When a bilayer of GaSe-type GaInS2 (S-Ga-In-S from the bottom) on PtSe2 in AbC AbbA stacking (bottom-up stacking notation, uppercase anions, strained into a commensurate 1×1 cell) is calculated with optB86b-vdW (remark: not checked against measurements), the valence band edge referenced to the upper vacuum level is -5.930 eV and the conduction band edge E<sub>c</sub> relative to the vacuum level on the upper side is -4.699 eV.

When P21/c HfO<sub>2</sub> with 9.38% of the cations replaced by Al and 9.38% by V (unstressed, disorder represented by a single Hf<sub>26</sub>Al<sub>3</sub>V<sub>3</sub>O<sub>64</sub> quasirandom cell) is calculated with r²SCAN+rVV10 (remark: not checked against measurements), the shortest edge length of the pseudo-cubic unit cell is 5.045 Å, the intermediate pseudocubic lattice constant is 5.057 Å and the longest edge of the pseudocubic cell is 5.318 Å.

When the gas-phase dissociative ionization e⁻ + TaF4(NiPr2) → TaF3(NiPr2)⁺ (rearranged) + F + 2 e⁻ is calculated with r²SCAN-D4//ωB97X-D3(BJ) (remark: not checked against measurements), the thermochemical threshold at 0 K is 12.09 eV.

When the titanium-vacancy pair (Ti<sub>Hf</sub>–V<sub>O</sub>) in monoclinic hafnium oxide (P2<sub>1</sub>/c, #14) (O site with Hf coordination number 3 and average bond distance 2.08 Å, supercell moment 1 μB for charge +1, 2 μB for charge 0) is calculated with r²SCAN (remark: the spin is unsure; the host also self-traps holes; such energies were too low in their lab check), the vertical emission energy for radiative hole capture at charge state 0 is 2.56 eV and the vertical photoionisation energy for hole release from charge state +1 is 4.28 eV.

We ran B2GP-PLYP-D3(BJ)//ωB97X-D3(BJ) on gaseous Mg(SiMe3)2 (name: bis(trimethylsilyl)magnesium) (remark: not checked against measurements) and found that its VIE is 7.09 eV, its adiabatic ionisation energy is 6.54 eV, its adiabatic electron affinity EA_ad is 0.46 eV and its vertical detachment energy of the anion is 1.08 eV.

We ran RPBE//rev-vdW-DF2 on the reaction 5 TaF5(g) + 10.16 SiHCl3(g) + 11.97 H2(g) → Ta5Si3(s) + 60/17 SiF4(g) + 3.627 SiHF3(g) + 518/17 HCl(g) (remark: this method missed its lab check, putting depositions too far uphill) and found that its ΔE<sub>elec</sub> of reaction is 14.07 eV, its reaction free energy ΔG(T = 200 °C, p<sub>i</sub> = 1 bar for each gas) is 7.70 eV, its reaction free energy ΔG(T = 300 °C, p<sub>i</sub> = 1 bar for each gas) is 6.35 eV and its reaction free energy ΔG(T = 400 °C, p<sub>i</sub> = 1 bar for each gas) is 5.02 eV.

When a H adatom on bare InP(110) is calculated with GGA-PBEsol (remark: the same calculation in r2SCAN+rVV10 missed its lab check on barriers), the lowest-barrier direction's hop activation energy is 1.202 eV and the hopping diffusion barrier E<sub>hop</sub> along the next-easiest direction after the easiest is 1.297 eV.

We ran r²SCAN on an oxygen divacancy (V<sub>O</sub>–V<sub>O</sub>) in ordered Hf<sub>0.5</sub>Zr<sub>0.5</sub>O<sub>2</sub> (Pc, #7) (two O sites: 2 Hf + 1 Zr at d̄ = 2.11 Å, and 2 Hf + 2 Zr at d̄ = 2.19 Å, M = 0 μB (q = +2), 1 μB (q = +1)) (remark: this method missed its lab check) and found that its double donor level (2+/+) above E<sub>v</sub> is 3.04 eV and its double donor level (2+/+) below E<sub>c</sub> is 1.43 eV.

When SiH<sub>2</sub>I on Co/Si-terminated CoSi(100) with 13.7 preadsorbed Si atoms per nm² (1.17 nm² of surface per periodic cell) is calculated with rev-vdW-DF2 (remark: this method missed its lab check on clean surfaces), the formation energy relative to SiH<sub>4</sub>(g), HI(g) and H<sub>2</sub>(g) is -1.62 eV and the adsorption energy relative to that on the clean surface (positive = destabilized) is 1.11 eV.

When the first transition state for cleavage of the Si-N bond in the silicon nitride cluster model SiH(OH)<sub>2</sub>-NHSiH<sub>3</sub> by aqueous H<sub>2</sub>F<sub>3</sub>⁻ (3 further explicit waters, etchant at 1 mol/L, associative path; at this point: Si-F forms and H transfer) is calculated with ωB97M-V/SMD//B3LYP-D4, the Wiberg bond index (WBI) for the Si-N bond to the departing group is 0.50, the intrinsic atomic orbital (IAO) charge on the Si center is 1.61 e, the IAO charge on the leaving N is -0.96 e and the Wiberg bond order of the Si–F bond being formed is 0.15.

When the reaction Me-amd* → CH3NC(CH3)NCH2* + H* on Ni/Si-terminated NiSi(010) (axes b < a < c) (Me-amd: N,N'-dimethylacetamidinate) is calculated with RPBE//rev-vdW-DF2 (remark: the barrier may be too low, as DFT didn't follow the whole path), the energy barrier for the surface reaction from the adsorbed initial state is 1.48 eV.

When the reaction Co(tmeda)Cl2* → CoCl2* + tmeda* on Si-terminated CoSi2(111) precovered with 8.1 H per nm² (1.49 nm² cell, tmeda: tetramethylethylenediamine) is calculated with harmonic transition-state theory on RPBE//rev-vdW-DF2 (remark: an adsorbed state may be short-lived; it may split as it lands; the layer has a lower arrangement that the search missed; may be too fast, as any rise to the separated fragments isn't counted), the log10 of the forward rate constant in s⁻¹ at 200 °C is 8.1, the log10 of the forward rate constant in s⁻¹ at 300 °C is 9.0 and the log10 of the forward rate constant in s⁻¹ at 400 °C is 9.7.

When gaseous InBr3(PMe3) (name: tribromo(trimethylphosphine)indium) is calculated with G0W0@ωB97X-D3(BJ)//ωB97X-D3(BJ) (remark: not checked against measurements), the BE of occupied level 8 (levels counted from the highest, degeneracies grouped) is 15.5 eV, the BE of occupied level 9 (levels counted from the highest, degeneracies grouped) is 16.2 eV, the BE of occupied level 10 (levels counted from the highest, degeneracies grouped) is 16.6 eV, the BE of occupied level 11 (levels counted from the highest, degeneracies grouped) is 19.2 eV, the BE of occupied level 12 (levels counted from the highest, degeneracies grouped) is 22.8 eV and the BE of occupied level 13 (levels counted from the highest, degeneracies grouped) is 23.3 eV.

We ran rev-vdW-DF2 on solid Cr(C8H10O2)(CO)3 (C8H10O2 has SMILES COc1cccc(OC)c1) (molecular solid, orthorhombic Pnma, 8 formula units per unit cell) (remark: this method missed its lab check on differences between like compounds; probably too high, as the crystal has no thermal expansion or disorder; the volume may be wrong, to judge by measurements) and found that its entropy change from crystal to vapour at 298 K and a pressure of 1 bar is 227 J/(mol K).

When an Al atom (bonded to 4 O at 1.78 to 1.90 Å and 1 N at 1.95 Å; 2.4 Å into the amorphous Al2O3 from the electrode's outer plane) in a stack of amorphous Al<sub>2</sub>O<sub>3</sub> layer between (001)-oriented TaN electrodes is calculated with r²SCAN (remark: one small model of the interface; the stack has a lower, rebuilt form), the ground-state net Bader charge on the aluminum atom is 2.57 e and the number of electrons gained by the core-ionized atom in bands within ~1 eV of E<sub>F</sub> is 0.04.

We ran r²SCAN-D4/SMD//B3LYP-D4 on the aqueous cleavage of the Si-O bond of SiF3-OSi(OH)3 (a cluster model of SiO2) by F⁻ (no further explicit waters, etchant at 1 mol/L, associative path) (remark: this method missed its lab check; the change with temperature is unreliable; rough, as its top isn't a saddle; with so few waters the barrier may be far off) and found that its log10 of the Eyring rate constant per bond (s⁻¹) at 80 °C and 1 M etchant is -7.8.